Computed values

K3Ba3AsP2 in Imm2, No. 44 by HSE06 → calculated band gap 1.72 eV